DFT results

the tetragonal Co$_2$NiSi$_6$(100) surface in #139 (3.8 Å film) was studied in LDA, where its E$_{vac}$ − E$_F$ equals 4.9 eV.
the hexagonal CoCu(11$\bar{2}$0) surface in #187 (5.0 Å film) was studied in GGA-PBEsol, where its E$_{vac}$ − E$_F$ equals 3.9 eV.
Within GGA-PBEsol, the hexagonal CoAg(11$\bar{2}$0) surface in #187 (9.3 Å film) is found to have an E$_{vac}$ − E$_F$ of 4.3 eV.
When CoSi (P213) is measured, the work function is 4.87 eV (polycrystal). Within optB86b-vdW, the B20 cobalt monosilicide(001) surface in #198 (8.8 Å film) is found to have an E$_{vac}$ − E$_F$ of 4.7 eV.